Simulation summary

titanium selenide (TiSe2), substitutional Bi impurity at the Ti site in a sheet, 14.3% Bi by GFN1-xTB (tight binding) -> density of states N(E) averaged over approximately EF ± 0.4 eV 0.938 states/eV per atom
monoclinic ruthenium rhodium oxide (RuRhO4) (P21/c, #14) by DFT-PBE -> density of states N(E) averaged over approximately EF ± 0.4 eV 0.547 states/eV per atom
orthorhombic tungsten titanium oxide (WTi3O8) (Cmmm, #65), substitutional Hf impurity at the Ti site (site 1 of 2), 1 in 6 by DFT-PBEsol -> density of states N(E) averaged over approximately EF ± 0.4 eV 0.440 states/eV per atom
rhombohedral ordered Hf0.6Zr0.4N (R-3m, #166) by DFT (LDA) -> density of states N(E) averaged over approximately EF ± 0.4 eV 0.304 states/eV per atom
tetragonal intermetallic RhCoAl2 (P4/mmm, #123), neutral vacant Rh site, 32-atom cell by rSCAN -> density of states N(E) averaged over approximately EF ± 0.4 eV 0.315 states/eV per atom, near-EF spin polarization 27.14 %, net spin magnetisation per cell 3.297 μ_B, max. atomic spin moment ms 0.705 μ_B
HfZrN2 (P4/mmm), Ti substituting for Hf, 1 in 8 by DFT-PBEsol -> density of states N(E) averaged over approximately EF ± 0.4 eV 0.306 states/eV per atom
monoclinic cobalt nickel silicide (Co4NiSi10) (C2/m, #12), substitutional Ga impurity at the Si site (site 4 of 5), 1 in 30 by DFT (LDA) -> density of states N(E) averaged over approximately EF ± 0.4 eV 0.318 states/eV per atom
PtTe (R-3m), Sb substituting for Te, under +1% of biaxial strain in the (0001) plane, 1 in 14 by MS2 -> density of states N(E) averaged over approximately EF ± 0.4 eV 0.438 states/eV per atom
trigonal ordered Ta0.5Nb0.5C (P3m1, #156), neutral H interstitial defect, 36-atom cell by DFT-PBE -> density of states N(E) averaged over approximately EF ± 0.4 eV 0.391 states/eV per atom
orthorhombic intermetallic LiMg14Sn (Amm2, #38), neutral Li-on-Mg antisite defect (site 7 of 7), 32-atom cell by PW91 -> density of states N(E) averaged over approximately EF ± 0.4 eV 0.390 states/eV per atom
A15 Nb3Sn (Pm-3n) by DFT-PBEsol -> density of states N(E) averaged over approximately EF ± 0.4 eV 1.165 states/eV per atom
hexagonal intermetallic LiHg3 (P63/mmc, #194), neutral B interstitial defect, under +1.2% of biaxial strain in the (0001) plane, 24-atom cell by DFT-PBEsol -> density of states N(E) averaged over approximately EF ± 0.4 eV 0.298 states/eV per atom
rock salt HfC (Fm-3m, #225) by DFT-PBEsol -> density of states N(E) averaged over approximately EF ± 0.4 eV 0.140 states/eV per atom
cubic yttrium boride (YB6) (Pm-3m, #221), substitutional La impurity at the Y site, 1 in 4 by DFT-r2SCAN -> density of states N(E) averaged over approximately EF ± 0.4 eV 0.119 states/eV per atom
rhombohedral ruthenium palladium silicide (RuPdSi4) (R-3m, #166) by DFT-r2SCAN (remark: doubtful) -> density of states N(E) averaged over approximately EF ± 0.4 eV 0.337 states/eV per atom
monoclinic ordered Hf0.4Zr0.6N (C2/m, #12) by DFT-PBE -> density of states N(E) averaged over approximately EF ± 0.4 eV 0.315 states/eV per atom
monoclinic ordered Zr3Co2Ge0.5Si2.5 (Cm, #8), substitutional vanadium impurity at the Zr site (site 5 of 6), 16.7% V by DFT-PBE -> density of states N(E) averaged over approximately EF ± 0.4 eV 0.716 states/eV per atom
trigonal titanium molybdenum carbide (TiMoC) (P3m1, #156), substitutional O impurity at the C site, 25% O by DFT-PBEsol -> density of states N(E) averaged over approximately EF ± 0.4 eV 0.501 states/eV per atom
tetragonal intermetallic Nb3Ga2 (P4/mbm, #127) by DFT-PBE -> density of states N(E) averaged over approximately EF ± 0.4 eV 0.424 states/eV per atom
LiCaSn (P-6m2), Cd substituting for Li (3-fold site), 1 in 12 by rev-vdW-DF2 (remark: doubtful) -> density of states N(E) averaged over approximately EF ± 0.4 eV 0.341 states/eV per atom
C14 Mg2Y (P63/mmc), neutral Y vacancy, 36-atom cell by r2SCAN+rVV10 -> density of states N(E) averaged over approximately EF ± 0.4 eV 0.945 states/eV per atom
orthorhombic chromium titanium sulfide (CrTiS4) (Cmmm, #65), neutral vacant Cr site, 24-atom cell by DFT-PBE -> density of states N(E) averaged over approximately EF ± 0.4 eV 0.513 states/eV per atom, near-EF spin polarization 46.65 %, net spin magnetisation per cell 2.811 μ_B, max. atomic spin moment ms 1.963 μ_B
tetragonal WGeSi (I4mm, #107), substitutional Ta impurity at the W site, 20% Ta by DFT-PBEsol -> density of states N(E) averaged over approximately EF ± 0.4 eV 0.249 states/eV per atom
trigonal ordered GaAs0.5Sb0.5 (P3m1, #156) by DFT (LDA) -> density of states N(E) averaged over approximately EF ± 0.4 eV 0.053 states/eV per atom
trigonal Sn2Ge3Si7 (P3m1, #156), neutral vacant Ge site (site 2 of 3), 36-atom cell by r2SCAN+rVV10 -> density of states N(E) averaged over approximately EF ± 0.4 eV 0.204 states/eV per atom
monoclinic zirconium niobium molybdenum nitride (Zr3NbMo2N6) (Cm, #8) by LAK -> density of states N(E) averaged over approximately EF ± 0.4 eV 0.221 states/eV per atom
A15 Cr3Si by DFT (LDA) -> density of states N(E) averaged over approximately EF ± 0.4 eV 0.691 states/eV per atom
monoclinic Si2CGe (Cm, #8), substitutional N impurity at the C site (site 1 of 2), 12.5% N by PBE+D3(BJ) -> density of states N(E) averaged over approximately EF ± 0.4 eV 0.120 states/eV per atom
cubic intermetallic Al3Ag (Pm-3m, #221) by PBE+D3(BJ)+SOC -> density of states N(E) averaged over approximately EF ± 0.4 eV 0.375 states/eV per atom
IrPtGe2 (Pmn21) by DFT-PBEsol -> density of states N(E) averaged over approximately EF ± 0.4 eV 0.186 states/eV per atom
ThSiS (I4/mmm), As substituting for Si, 1 in 10 by r2SCAN+SOC -> density of states N(E) averaged over approximately EF ± 0.4 eV 0.206 states/eV per atom
orthorhombic ordered PtGe0.5Si0.5 (Pmc21, #26), neutral vacant Pt site (next to 4 Ge, 4 Pt and 2 Si), 32-atom cell by DFT (LDA) -> density of states N(E) averaged over approximately EF ± 0.4 eV 0.262 states/eV per atom